The (102) surface of Sr2CdF6 (I4/mmm) was studied in r²SCAN+rVV10, where its surface energy equals 0.62 J/m².

Within r²SCAN+rVV10, cubic rubidium selenide is found to have a density of 3.27 g/cm³, an energy above competing phases of -161 meV/atom and a cohesive energy of 2.72 eV/atom. Experimentally, it has a density of 3.22 g/cm³ (cubic, 298 K) and a cohesive energy of 2.78 eV per atom (heats of formation).

hexagonal InNa2O6RbSc2 (P63/mmc, no. 194) was studied in DFT-HSE06, where its magnetic moment equals 0.00 μB per atom.

a triclinic La2Ru2Tm3(100) slab (P-1, no. 2) was studied in DFT-r2SCAN, where its work function equals 2.65 eV.

h-boron nitride was studied in r²SCAN+D4, where its barrier to sliding equals 1.12 meV/Å² and its barrier to sliding, at the harder gap if there are two equals 1.12 meV/Å².

Within DFT-r2SCAN, the (100) surface of Rh2HfGa (I4/mmm) is found to have a work function of 4.25 eV.

a monoclinic AlCa3N3(011) slab (P21/c, no. 14) was studied in r²SCAN+rVV10, where its surface energy equals 1.39 J/m².

triclinic Cu3Gd11O24SrTh (P1, no. 1) was studied in DFT-HSE06, where its density equals 7.79 g/cm³ and its energy above competing phases equals 66 meV/atom.

Within r²SCAN+rVV10, tetragonal As2CsRh4Zn2 (P4/mmm, no. 123) is found to have a shear modulus of 46 GPa and a Young's modulus of 113 GPa.

Within r²SCAN+U, NiIn3V4O16 (P-1) (remark: the magnetic order is undecided) is found to have a largest atomic moment of 1.01 μB and a lead of parallel spins over the best other order of 0.0 meV per magnetic atom.

Within DFT-r2SCAN, hexagonal CIn2Nb2 (P63/mmc, no. 194) is found to have a volume of 17.8 Å³ per atom.

Within DFT-r2SCAN, Th13N14 (P-1) is found to have an energy above competing phases of 25 meV/atom and a cohesive energy of 7.08 eV/atom.

Within DFT-r2SCAN, tetragonal BiPr5Pt2 (I4/mcm, no. 140) is found to have a density of 9.17 g/cm³ and a states at Fermi level of 0.85 per eV per atom.

tetragonal Se3Sr2Y (I4/mmm, no. 139) was studied in r²SCAN+rVV10, where its magnetic moment equals 0.00 μB per atom.

Within DFT-r2SCAN, monoclinic Cu11O3 (C2/c, no. 15) is found to have a magnetic moment of 0.00 μB per atom.

Within DFT-r2SCAN, tetragonal As2Co2La (I4/mmm, no. 139) is found to have a shear modulus of 55 GPa and a Young's modulus of 140 GPa.

rhombohedral HoOs3ReSc (R3m, no. 160) was studied in DFT-r2SCAN, where its volume equals 17.3 Å³ per atom.

orthorhombic NbP8Ta6V (Pmm2, no. 25) was studied in DFT-PBEsol, where its volume equals 15.2 Å³ per atom.

Within r²SCAN+rVV10, trigonal Ag2As2Ba4SSe (P-3m1, no. 164) is found to have a volume of 30.1 Å³ per atom.

CsIr4Al3Si (P4/nmm) was studied in r²SCAN+rVV10, where its volume equals 17.6 Å³ per atom.

Within r²SCAN+rVV10, trigonal CF35OP7S (P3m1, no. 156) is found to have a bulk modulus of 12 GPa.

Within DFT-r2SCAN, trigonal NbSn6Y6Zr3 (P312, no. 149) is found to have a bulk modulus of 84 GPa.

LaFe4Au3O12 (Im-3) was studied in r²SCAN+U, where its shear modulus equals 101 GPa and its Young's modulus equals 259 GPa.

Within r²SCAN+rVV10, the (11-1) surface of Zn4In3GaAs4Te4 (P1) is found to have a surface energy of 0.65 J/m².

Within DFT-r2SCAN, orthorhombic N3Pa2Zr (Immm, no. 71) is found to have a bulk modulus of 194 GPa.

Within r²SCAN+rVV10, As2Te3 (P21/c) is found to have a theoretical least direct gap of 0.95 eV. When it is measured, the band gap is 1.0 eV.

orthorhombic CdHg2S4Zn (P2221, no. 17) was studied in DFT-r2SCAN, where its bulk modulus equals 62 GPa.

tetragonal Al2CdLi2MgP4 (I-4, no. 82) was studied in DFT-r2SCAN, where its shear modulus equals 45 GPa and its Young's modulus equals 111 GPa.

monoclinic AsIrPSi (P21/c, no. 14) was studied in G0W0 from r²SCAN (with r²SCAN's spin-orbit coupling added), where its theoretical least direct gap by G0W0 with spin-orbit coupling equals 1.58 eV and its theoretical excess of the least direct gap over the band gap by G0W0 with spin-orbit coupling equals 0.12 eV.

triclinic Mg12N17OSb6 (P1, no. 1) was studied in r²SCANh, where its theoretical band gap with spin-orbit coupling equals 1.23 eV, its density equals 4.38 g/cm³ and its energy above competing phases equals 60 meV/atom.

Lu2Ti2O5Se2 (Cmmm) was studied in DFT-r2SCAN, where its formation energy equals -3.04 eV per atom.

Within DFT-r2SCAN, trigonal AgRh3Sn2 (P-3m1, no. 164) (slab: large) is found to have an adsorption energy of H2O by r2SCAN of -0.42 eV, an adsorption energy of NH3 by r2SCAN of -0.65 eV and an adsorption energy of H2O less that of NH3 by r2SCAN of 0.23 eV.